Calculated properties

r2SCAN+rVV10 run on N3S4O2F (P21/c, monoclinic) finished: elastic shear modulus = 9 GPa, modulus of elasticity in tension = 22 GPa
r2SCAN+rVV10 run on CsYTe2 (P63/mmc, hexagonal) finished: elastic shear modulus = 18 GPa, modulus of elasticity in tension = 45 GPa
r2SCAN run on Sr4Ca2Mn2TiGe3O18 (P-3, trigonal) finished: elastic shear modulus = 103 GPa, modulus of elasticity in tension = 262 GPa
r2SCAN+rVV10 run on CsBiO3 (Fd-3m, cubic) finished: elastic shear modulus = 50 GPa, modulus of elasticity in tension = 128 GPa
r2SCAN run on BiCuSc2Mo6O24 (P21, monoclinic) finished: elastic shear modulus = 19 GPa, modulus of elasticity in tension = 44 GPa
r2SCAN run on beta-Mn-type Mo3Al2C finished: elastic shear modulus = 91 GPa, modulus of elasticity in tension = 240 GPa
r2SCAN+rVV10 run on WTeSe (Pnnm, orthorhombic) finished: elastic shear modulus = 33 GPa, modulus of elasticity in tension = 79 GPa
r2SCAN run on Cs2Zr9C6Bi2Te2 (R-3, rhombohedral) finished: elastic shear modulus = 27 GPa, modulus of elasticity in tension = 68 GPa
r2SCAN run on Na23Sb7S31 (C2, monoclinic) finished: elastic shear modulus = 8 GPa, modulus of elasticity in tension = 21 GPa
r2SCAN run on Li2Ti4N5 (C2/m) finished: elastic shear modulus = 116 GPa, modulus of elasticity in tension = 279 GPa
r2SCAN run on CsRh16Al12As4 (P4/mmm) finished: elastic shear modulus = 43 GPa, modulus of elasticity in tension = 102 GPa
r2SCAN run on Mg2Pt3B (P4332, cubic) finished: elastic shear modulus = 51 GPa, modulus of elasticity in tension = 140 GPa
r2SCAN run on Cu3SCl2 (Imm2, orthorhombic) finished: elastic shear modulus = 15 GPa, modulus of elasticity in tension = 42 GPa
LDA run on Sr2TiGeO6 (P4/mmm) finished: elastic shear modulus = 131 GPa, modulus of elasticity in tension = 323 GPa
r2SCAN run on Sc7PtSb3Te3 (R3, rhombohedral) finished: elastic shear modulus = 37 GPa, modulus of elasticity in tension = 94 GPa
r2SCAN+U run on Mg2FeTa2O8 (C2/c) finished: elastic shear modulus = 65 GPa, modulus of elasticity in tension = 171 GPa
r2SCAN+rVV10 run on Zr2N2Po (P21/m) finished: elastic shear modulus = 34 GPa, modulus of elasticity in tension = 91 GPa
r2SCAN run on Zr2Si2AsTe (P4/nmm, tetragonal) finished: elastic shear modulus = 69 GPa, modulus of elasticity in tension = 169 GPa
r2SCAN run on Ba3Sr2Sc4NbO13 (P4/mmm, tetragonal) finished: elastic shear modulus = 67 GPa, modulus of elasticity in tension = 171 GPa
r2SCAN+rVV10 run on Ag4CdHf2OF12 (C2/m, monoclinic) finished: elastic shear modulus = 16 GPa, modulus of elasticity in tension = 43 GPa
r2SCAN+rVV10 run on Li3BiZn2O6 (P3112, trigonal) finished: elastic shear modulus = 59 GPa, modulus of elasticity in tension = 151 GPa
r2SCAN run on Ta2NbC3 (Cmcm) finished: elastic shear modulus = 223 GPa, modulus of elasticity in tension = 546 GPa
r2SCAN run on Al6CrV4SiO24 (P1, triclinic) finished: elastic shear modulus = 56 GPa, modulus of elasticity in tension = 143 GPa
r2SCAN run on Sr2Ca3Si2N6 (C2/c, monoclinic) finished: elastic shear modulus = 54 GPa, modulus of elasticity in tension = 137 GPa